First-principles data

MoOCl3* → MoOCl2* + Cl* on Mo(110) precovered with 10.7 NH/nm², 1.12 nm² surface supercell / rev-vdW-DF2 (remark: the layer rearranges into a higher form than its reference, and a lower one may exist) / TS Mo···Cl distance (bond cleavage) 3.50 Å / TS imaginary mode frequency with a frozen slab (absolute value) 33 cm⁻¹ / total net Bader charge of the adsorbed species in the TS geometry -1.78 e / zero-point energy correction to the forward activation energy -0.01 eV